Computed values

Crystal; Space group; Case; Theory; Remark; Result
Mg3Y4Ru2; P2/m; neutral Ru-on-Mg antisite (10-fold site), 36-atom cell; DFT (r2SCAN); -; density of states N(E) averaged over approximately EF ± 0.4 eV 0.729 states/eV per atom
MgNi4P2; P4_2/mnm, no. 136; -; hybrid DFT (HSE06); -; density of states N(E) averaged over approximately EF ± 0.4 eV 0.370 states/eV per atom
Ir2Ga9; Pc, no. 7; -; HSE03; -; density of states N(E) averaged over approximately EF ± 0.4 eV 0.185 states/eV per atom
NbSi4C5; I-4m2, no. 119; V_Si× defect (site 2 of 2), 50 atoms per supercell; r2SCAN+D3(BJ)-ATM; -; density of states N(E) averaged over approximately EF ± 0.4 eV 0.222 states/eV per atom
Ca2Pt3CuGa4; P-4m2, no. 115; -; SOGGA; -; density of states N(E) averaged over approximately EF ± 0.4 eV 0.472 states/eV per atom
Ag6SnSb; P4/mmm, no. 123; Ga_Sn defect, 1/4 substitution; BEEF-vdW; -; density of states N(E) averaged over approximately EF ± 0.4 eV 0.287 states/eV per atom
Hf2Mo3Si; P6_3/mmc, no. 194; -; DFT (PBEsol); -; density of states N(E) averaged over approximately EF ± 0.4 eV 0.694 states/eV per atom
V3Sn5Ge; C2; -; BLYP; -; "density of states N(E) averaged over approximately EF ± 0.4 eV 0.687 states/eV per atom; spin polarization near the Fermi level 8.85 %; maximum site-projected spin moment 0.588 μ_B"
Pu2TaRh9; P-3m1; -; DFT (r2SCAN); -; density of states N(E) averaged over approximately EF ± 0.4 eV 1.884 states/eV per atom
Ca2Rh3AlSi4; P-4m2, no. 115; -; vdW-DF3-opt1; -; density of states N(E) averaged over approximately EF ± 0.4 eV 0.507 states/eV per atom
A15 Mo3Ge; Pm-3n; Au substituting for Mo, 1 in 24; DFT (PBEsol); -; density of states N(E) averaged over approximately EF ± 0.4 eV 0.555 states/eV per atom
CaCoSi; P4/nmm; -; WC; -; density of states N(E) averaged over approximately EF ± 0.4 eV 0.608 states/eV per atom
WAlO4; Cmmm, no. 65; Lu_W defect, 1/4 substitution; DFT (PBEsol); doubtful: the average over energy may be far from the value at the Fermi level itself, and can even change the other way; density of states N(E) averaged over approximately EF ± 0.4 eV 0.129 states/eV per atom
TiPdNi4; F-43m, no. 216; C_i× defect, 24 atoms per supercell; hybrid DFT (HSE06); -; density of states N(E) averaged over approximately EF ± 0.4 eV 0.523 states/eV per atom
1T-TiSe2; P-3m1; Mg substituting for Ti, 1 in 9; HSE06+D3(BJ); -; density of states N(E) averaged over approximately EF ± 0.4 eV 0.194 states/eV per atom
TiPtSe3Te; P3m1, no. 156; V_Se× defect (site 1 of 3), 24 atoms per supercell; HSE06+D3(BJ); doubtful: the average over energy may be far from the value at the Fermi level itself, and can even change the other way; density of states N(E) averaged over approximately EF ± 0.4 eV 0.216 states/eV per atom